First-principles data

| crystal | symmetry | system | method | result |
|---|---|---|---|---|
| CuGaPCl | R3m | (11-20) surface, 7.7 Å film | HSE06 hybrid DFT | conduction band minimum below the vacuum level 3.31 eV |
| Mn$_3$Sn | - | (0001) film, roughly 8 Å in thickness, outermost Mn sites occupied by Ti | DFT (PBE) | calculated band gap 0.00 eV |
| (100)-oriented HfNbNO$_3$ surface | P2$_1$, No. 4 | 9.9 Å thick | r2SCAN meta-GGA | calculated minimum direct energy gap 2.954 eV |
| FePd | P-6m2 | - | MEAM (force field) | wavenumber of the lowest-lying optical phonon at the Brillouin zone centre (negative if imaginary) 102.7 cm-1 |
| ordered In$_{0.5}$Ga$_{0.5}$S$_{0.5}$Se$_{0.5}$ | R3m, No. 160 | sheet, 1 layer thick | DFT-LDA | calculated minimum direct energy gap 1.342 eV |
| YCu4Al8 | Immm | neutral Y-on-Al antisite (14-fold site), 26-atom cell | DFT (PBEsol) | mean radial shift ⟨Δr⟩ of the defect's first neighbours (negative if inward) 0.058 Å; largest displacement magnitude among host-lattice atoms 0.175 Å |
| TiVGeSi$_3$ | C222, No. 21 | - | PET-OMat-S (machine-learned potential) | bulk modulus B 150 GPa |
| (11$\bar{2}$0)-oriented ordered GaP$_{0.5}$Sb$_{0.5}$ surface | R3m, No. 160 | 6.1 Å thick | DFT (PBEsol) | electron work function 4.84 eV |